Simulation summary

According to r²SCAN+rVV10, a film of Cu (111) on TiO2 (001) (brookite type) (remark: this method failed a lab check: a work of adhesion's change between two substrates) has an ideal work of separation (W_sep) of 1.13 J/m^2, a min(W_sep, 2γ_metal) of 1.13 J/m^2 and a wetting angle of 113 degrees. At the r²SCAN+rVV10 level, a film of Cu (111) on rock salt-structured NaCl (001) (remark: this method failed a lab check: a work of adhesion's change between two substrates) shows an ideal work of separation (W_sep) of 0.41 J/m^2, a min(W_sep, 2γ_metal) of 0.41 J/m^2 and a wetting angle of 141 degrees. According to r²SCAN+rVV10, Pnma Ni2Si(001) on I4/mcm Cr5B3(101) has a separation work of 5.02 J/m^2, a minimum interfacial distance of 1.99 angstrom and a contact potential difference Φ(Ni2Si) − Φ(Cr5B3) of -0.29 eV. According to r²SCAN+rVV10, P42/mnm RuIn3(001) on R-3m BaSiF6(10-10) has a separation work of 0.42 J/m^2, a minimum interfacial distance of 2.44 angstrom and a potential step due to the interface dipole of 0.25 eV. According to r²SCAN+rVV10, GaSe (0001) [P63/mmc] on a ZnS (0001)A [P63mc] [4H polytype] substrate has a separation work of 0.19 J/m^2, a minimum interfacial distance of 3.34 angstrom and a potential step due to the interface dipole of 0.02 eV. According to r²SCAN+rVV10, PbTi3O7 (100) [P21/m] on a GaSb (110) [F-43m] substrate has a separation work of 0.40 J/m^2, a minimum interfacial distance of 1.88 angstrom and a potential step due to the interface dipole of -1.07 eV. According to r²SCAN+rVV10, Pnma Co2Si(101) on P42/mnm SnO2(110) (remark: this method failed a lab check: work of separation) has a separation work of 2.09 J/m^2. At the r²SCAN+rVV10 level, TaN (11-20) [P-6m2] on an Ag3Sn (100) [Pmmn] substrate shows a separation work of 2.21 J/m^2, a minimum interfacial distance of 2.86 angstrom and a contact potential difference Φ(TaN) − Φ(Ag3Sn) of -0.21 eV. According to r²SCAN+rVV10, ZnSe (110) [F-43m] on a HfS3 (001) [P21/m] substrate has a separation work of 0.21 J/m^2, a minimum interfacial distance of 3.42 angstrom and a potential step due to the interface dipole of 0.10 eV. At the r²SCAN+rVV10 level, GeSe (100) [Pnma] on a Ga4GeO8 (20-1) [C2/m] substrate shows a separation work of 0.25 J/m^2, a minimum interfacial distance of 2.61 angstrom and a potential step due to the interface dipole of -0.78 eV. According to r²SCAN+rVV10, Hf3Te2 (001) [I4/mmm] on a ZnTe (110) [F-43m] substrate (remark: this method failed a lab check: work of separation) has a separation work of 0.24 J/m^2. According to r²SCAN+rVV10, MoTe2 (001) [P21/m] on a TiS2 (0001) [P-3m1] substrate (remark: this method failed a lab check: work of separation) has a separation work of 0.32 J/m^2. According to r²SCAN+rVV10, a film of Ga (010) on rock salt-structured NbN (001) has an ideal work of separation (W_sep) of 1.56 J/m^2, a min(W_sep, 2γ_metal) of 1.56 J/m^2, a wetting angle of 80 degrees and an interfacial separation of 2.48 angstrom. At the r²SCAN+rVV10 level, Cu(111) on AlF3(11−20) (rhombohedral trifluoride structure) (remark: this method failed a lab check: a work of adhesion's change between two substrates) shows an ideal work of separation (W_sep) of 0.30 J/m^2, a min(W_sep, 2γ_metal) of 0.30 J/m^2 and a wetting angle of 147 degrees. According to r²SCAN+rVV10, Fd-3m LaRu2(100) on P-421m BaTe3(001) (remark: this method failed a lab check: work of separation) has a separation work of 2.25 J/m^2. At the r²SCAN+rVV10 level, YPd3 (110) [Pm-3m] on a BN (110) [F-43m] substrate (remark: this method failed a lab check: work of separation) shows a separation work of 1.55 J/m^2.